tetragonal Be2 Ga1 N4 P1 (102) (I-42m) by DFT-r2SCAN → IP 5.69 eV
Mg2MnN2 (C2/m), (010) surface by r2SCAN+rVV10 → IP 3.99 eV
tetragonal Ga1 K1 Te2 (110) (I4/mcm) by r2SCAN+rVV10 → IP 3.25 eV
double perovskite tricalcium tellurate (101) by DFT-r2SCAN → IP 4.94 eV